r²SCAN gives Ba5Ta2O9Cl2 (No. 194) a mean Bader basin volume V_Bader of Ba of 25.2 Å³, a mean Bader basin volume V_Bader of Ta of 9.2 Å³, a mean Bader basin volume V_Bader of O of 15.1 Å³ and a mean Bader basin volume V_Bader of Cl of 38.4 Å³. r²SCAN gives Ba3Pd4P4 (C2/m) a mean Bader basin volume V_Bader of Ba of 24.5 Å³, a mean Bader basin volume V_Bader of Pd of 20.4 Å³ and a mean Bader basin volume V_Bader of P of 21.1 Å³. r²SCAN gives type-I clathrate K4Si23 a mean Bader basin volume V_Bader of K of 19.0 Å³ and a mean Bader basin volume V_Bader of Si of 20.4 Å³. r²SCAN gives Pd5Bi4 (C2/m) a mean Bader basin volume V_Bader of Pd of 18.7 Å³ and a mean Bader basin volume V_Bader of Bi of 23.5 Å³. r²SCAN+rVV10 predicts that CsLiCeS3 (No. 11) has a mean Bader basin volume V_Bader of Cs of 37.9 Å³, a mean Bader basin volume V_Bader of Li of 3.5 Å³, a mean Bader basin volume V_Bader of Ce of 18.7 Å³ and a mean Bader basin volume V_Bader of S of 35.0 Å³. r²SCAN predicts that Ag4BrF3 (No. 65) has a mean Bader basin volume V_Bader of Ag of 18.2 Å³, a mean Bader basin volume V_Bader of Br of 24.3 Å³ and a mean Bader basin volume V_Bader of F of 12.5 Å³. r²SCAN+rVV10 gives C8H12N8O5 (No. 2) a mean Bader basin volume V_Bader of C of 5.8 Å³, a mean Bader basin volume V_Bader of H of 2.7 Å³, a mean Bader basin volume V_Bader of O of 16.5 Å³ and a mean Bader basin volume V_Bader of N of 14.9 Å³. r²SCAN+rVV10 gives Ba2ThI8 (No. 12) a mean Bader basin volume V_Bader of Ba of 29.4 Å³, a mean Bader basin volume V_Bader of Th of 22.9 Å³ and a mean Bader basin volume V_Bader of I of 52.7 Å³. r²SCAN gives La3ZrZn4 (P4/mmm) a mean Bader basin volume V_Bader of La of 25.2 Å³, a mean Bader basin volume V_Bader of Zr of 18.4 Å³ and a mean Bader basin volume V_Bader of Zn of 24.7 Å³. r²SCAN+rVV10 gives BaPtAl (No. 129) a mean Bader basin volume V_Bader of Ba of 32.1 Å³, a mean Bader basin volume V_Bader of Pt of 39.0 Å³ and a mean Bader basin volume V_Bader of Al of 7.5 Å³. r²SCAN predicts that SrCa4Ag (No. 11) has a mean Bader basin volume V_Bader of Sr of 36.5 Å³, a mean Bader basin volume V_Bader of Ca of 33.0 Å³ and a mean Bader basin volume V_Bader of Ag of 76.3 Å³. r²SCAN+rVV10 predicts that Li2PdCl5 (No. 63) has a mean Bader basin volume V_Bader of Li of 3.8 Å³, a mean Bader basin volume V_Bader of Pd of 13.7 Å³ and a mean Bader basin volume V_Bader of Cl of 29.5 Å³. r²SCAN+rVV10 predicts that RbTlCaBr6 (No. 163) has a mean Bader basin volume V_Bader of Rb of 29.7 Å³, a mean Bader basin volume V_Bader of Tl of 19.6 Å³, a mean Bader basin volume V_Bader of Ca of 13.8 Å³ and a mean Bader basin volume V_Bader of Br of 43.0 Å³. r²SCAN predicts that Nb2AuIn (No. 139) has a mean Bader basin volume V_Bader of Nb of 16.2 Å³, a mean Bader basin volume V_Bader of Au of 22.5 Å³ and a mean Bader basin volume V_Bader of In of 17.9 Å³. r²SCAN+U predicts that CsNiIrF6 (No. 74) has a mean Bader basin volume V_Bader of Cs of 36.7 Å³, a mean Bader basin volume V_Bader of Ni of 8.7 Å³, a mean Bader basin volume V_Bader of Ir of 14.2 Å³ and a mean Bader basin volume V_Bader of F of 13.5 Å³. r²SCAN gives NiSbF (Pmmn) a mean Bader basin volume V_Bader of Ni of 12.9 Å³, a mean Bader basin volume V_Bader of Sb of 19.8 Å³ and a mean Bader basin volume V_Bader of F of 11.4 Å³.